Simulation summary

| compound | space group | functional | E_form [eV/atom] | expt. |
|---|---|---|---|---|
| Cs2PuCl4 | I4/mmm | r2SCAN+rVV10 | -2.30 | - |
| KNiRhBr6 | P312 | r2SCAN+U+rVV10 | -0.87 | - |
| ordered La2BiSe0.5S0.5 | Imma | r2SCAN+rVV10 | -1.79 | - |
| YCoNiGa2 | I-4m2 | r2SCAN | -0.49 | - |
| CaIn3 | I4/mmm | r2SCAN | -0.36 | - |
| Cs3WBr8 | Cmc21 | r2SCAN+U+rVV10 | -1.27 | - |
| LiThPdGe2 | I-4m2 | r2SCAN | -0.81 | - |
| NbMn4Al | F-43m | r2SCAN | -0.07 | - |
| NaZrVO5 | C2/c | r2SCAN | -2.94 | - |
| RbCrTeO6 | P312 | r2SCAN | -1.55 | - |
| Sc3AuO | I4/mcm | r2SCAN | -1.79 | - |
| Sc6SbSe3 | P2_1/m | r2SCAN | -1.28 | - |
| C2H7N5O4 | P2_1/c | r2SCAN+rVV10 | -0.32 | - |
| La3Pt8Sn3 | C2/m | r2SCAN | -1.01 | - |
| NpPt6B2 | P6/mmm | r2SCAN | -0.66 | - |
| Pu(HSO4)2(SO4) | P-1 | r2SCAN+U | -1.79 | - |
| Na2YPuS4 | P2/m | r2SCAN | -2.04 | - |
| Y6Si2SbTe3 | C2/m | r2SCAN+rVV10 | -1.41 | - |
| CaPt5Ge2 | Immm | r2SCAN | -0.67 | - |
| MgSO4 | I-4 | r2SCAN | -2.06 | MgSO4 (orthorhombic): formation enthalpy -1284.9 kJ/mol (298 K) |
| C5H9N2O8Y | C222_1 | r2SCAN+rVV10 | -1.09 | - |
| ErAgGe | P-62m | r2SCAN | -0.71 | - |
| Ce2MgNi2 | P4/mbm | r2SCAN | -0.25 | - |
| CrMn2NiN | P-4m2 | r2SCAN | -0.34 | - |
| C5H5AgClN3O3 | P2_12_12 | r2SCAN+rVV10 | -0.17 | - |
| K3AgCo2Cl8 | P-3m1 | r2SCAN+U+rVV10 | -1.46 | - |
| Y6PtAg5 | Cmmm | r2SCAN | -0.49 | - |
| ordered YAu2In0.5Al1.5 | P-4m2 | r2SCAN | -0.72 | - |
| CdFeCl14 | P1 | r2SCAN+rVV10 | -0.58 | - |
| Na3Ni2CoO6 | C2/m | r2SCAN+U | -1.38 | - |
| WCo5Al4 | P4/mmm | r2SCAN | -0.40 | - |
| V2CrSi6 | C222 | r2SCAN | -0.38 | - |